First-principles data

We ran r2SCAN ΔSCF on r2SCAN+rVV10 geometries on a surface Ag atom (bonded to 2 H and 9 Ag; 0.1 Å above the adsorbate-free surface's top heavy atom) beside the adsorbed product of the step H2 → H* + H* (H2 dissociates at a bond to H) on adsorbate-free Ag (111) facet (coverage 0.87 per nm²) (remark: the product may have lower forms) and found that its Ag 3d5/2 binding energy (referenced to the Fermi level, calibrated to one measured line) is 368.37 eV, its Ag 3d5/2 core-level shift with respect to the substrate line is 0.05 eV, its initial-state component of the Ag 3d5/2 binding energy shift with respect to the substrate line is 0.04 eV and its final-state contribution to the Ag 3d5/2 core-level shift relative to the substrate peak is 0.01 eV.